DFT results

With HSE06 hybrid DFT, we obtain for triclinic C₃₀H₃₀O₄ (space group P-1, no. 2) a calculated E_g (direct) of 1.80 eV and a calculated E_g^SOC of 1.75 eV.

With HSE06 hybrid DFT, we obtain for monoclinic Sr₃MoN₄ (space group C2/c, no. 15) a calculated E_g (direct) of 3.01 eV and a calculated E_g^SOC of 3.01 eV.